Calculated properties

an added oxygen atom in amorphous W₆₄B₂₀N₁₆ (mean across supercells) was studied in r2SCAN on a learned potential's geometries (remark: a learned potential made the glass; too high, as those sites weren't relaxed in DFT), where its median excess energy of the other sites over the most stable one equals 2.44 eV.
an added chlorine atom in amorphous Ti₃₅Al₁₅N₅₀ (mean across supercells) was studied in r2SCAN on a learned potential's geometries (remark: a learned potential made the glass; too high, as those sites weren't relaxed in DFT), where its median excess energy of the other sites over the most stable one equals 3.71 eV.